Formula, Symmetry, Theory, Result
SiPN3, Cc, the RPA on the volume (on r²SCAN's orbitals), equilibrium volume V0 within the random phase approximation (RPA) 11.19 Å³ per atom
SrMnO3, "Pm-3m, cubic", r²SCAN+U, rigidity modulus 129 GPa; Young's modulus 314 GPa
HfVGe, "I4/mmm, tetragonal", DFT (PBEsol), density ρ 10.39 g/cm3; energy relative to competing phases 14 meV atom⁻¹; N(EF) 0.49 per eV per atom
AgMgGaSe3, "Cm, monoclinic", HSE06 hybrid DFT, theoretical lowest direct bandgap 1.32 eV